First-principles data

Calculations on LaNb3O9 [P21/m] with r²SCAN shifted to the HSE06 gap yield a refractive index at long wavelengths of 2.25, an electronic permittivity of 5.08, a refractive index at 589 nm of 2.34, a birefringence at long wavelengths of 0.129, a birefringence at 589 nm of 0.157 and a Abbe number of 20.

With HSE06 hybrid DFT, we obtain for K<sub>4</sub>IO<sub>5</sub> [I4] a sizes of the largest moments within atomic spheres (O) of 0.17 μB.

Calculations on C<sub>24</sub>H<sub>32</sub>N<sub>2</sub>NiO<sub>10</sub> [P-1] with r²SCAN+rVV10 shifted to the HSE06 gap yield a refractive index at 589 nm (at 49° from c) of 1.51, a refractive index at 589 nm (at 27° from b) of 1.81 and a refractive index at 589 nm (at 41° from c) of 1.97.

Calculations on LaBiO<sub>2</sub>Cl<sub>2</sub> [P4mm] with r²SCAN shifted to the HSE06 gap yield a refractive index at 589 nm (across c) of 2.26 and a refractive index at 589 nm (along c) of 2.17.

With r2SCAN meta-GGA, we obtain for CaLa2Sn [P4/mmm] a nearest neighbours (Ca–Sn) of 3.55 Å and a nearest neighbours (La–La) of 3.55 Å.

Calculations on monoclinic CeSe2I2 [C2/m] with r²SCAN+rVV10 yield an effective density of valence states at 300 K of 4.9e+20 per cm³ and a distance to the next valence band of 0.15 eV.

Calculations on CaInPuBr6 [P-31c] with r²SCAN+rVV10 yield a site moments (Pu) of 4.81 μB.

With r²SCAN+rVV10, we obtain for TaNSe [R-3m] an energy of formation of -1.17 eV/atom.

Calculations on ScIr<sub>2</sub>O<sub>6</sub> [P-31m] with r2SCAN meta-GGA yield a states at Fermi level with spin-orbit coupling of 0.52 per eV per atom and a cohesive energy with spin-orbit coupling of 5.39 eV/atom.

Calculations on the 119Sn nuclear gamma resonance (NGR) spectrum of Ba<sub>2</sub>Ag<sub>3</sub>AlSn<sub>4</sub> [P-4m2] with r2SCAN meta-GGA yield a mean isomer shift against CaSnO3 or SnO2 of 2.06 mm/s.

Calculations on GdGeSbO<sub>6</sub> [P312] with r2SCAN meta-GGA yield a quadrupole coupling size (Ge) of 5.70 MHz, a highest NQR line (Ge) of 0.950 MHz, a field gradient Vzz (Sb) of 4.36 ×10²¹ V/m², a field gradient's asymmetry (Sb) of 0.00, a quadrupole coupling size (Sb) of 57.3 MHz and a highest NQR line (Sb) of 17.2 MHz.

With r2SCAN meta-GGA, we obtain for TaNb<sub>2</sub>Si<sub>6</sub> [C222] an elastic constant (C11) of 373 GPa, an elastic constant (C12) of 71.0 GPa, an elastic constant (C13) of 86.6 GPa, an elastic constant (C22) of 375 GPa, an elastic constant (C23) of 84.0 GPa and an elastic constant (C33) of 476 GPa.

With r2SCAN meta-GGA, we obtain for SrIn5Ga2 [Immm] an elastic constant (C11) of 55.4 GPa, an elastic constant (C12) of 30.8 GPa, an elastic constant (C13) of 35.4 GPa, an elastic constant (C22) of 60.8 GPa, an elastic constant (C23) of 30.5 GPa and an elastic constant (C33) of 70.5 GPa.

Calculations on Ga<sub>2</sub>BiSb [I-42d] with r²SCAN+rVV10 yield an elastic constant (C11) of 77.4 GPa, an elastic constant (C12) of 35.9 GPa, an elastic constant (C13) of 36.4 GPa, an elastic constant (C33) of 77.0 GPa, an elastic constant (C44) of 38.4 GPa and an elastic constant (C66) of 38.1 GPa.

Calculations on Ba2RhC2 [P-3m1] with r2SCAN meta-GGA yield an energy of formation of -0.28 eV/atom.

Calculations on Pd<sub>9</sub>Cu<sub>2</sub>Ag [P4/mmm] with r2SCAN meta-GGA yield an elastic constant (C11) of 209 GPa, an elastic constant (C12) of 152 GPa, an elastic constant (C13) of 152 GPa, an elastic constant (C33) of 209 GPa, an elastic constant (C44) of 74.2 GPa and an elastic constant (C66) of 71.4 GPa.